Calculated properties

Q: What does HSEsol give for the (1 1 0) surface of InCu₃O₂ [Cmce] (4.6 Å thick)?
A: The ionization potential (IP) is 5.31 eV.

Q: What does DFT-r2SCAN give for the (1 0 0) surface of K₂RuCl₄Br₂ [I4/mmm] (10.4 Å thick)?
A: The ionization potential (IP) is 6.13 eV.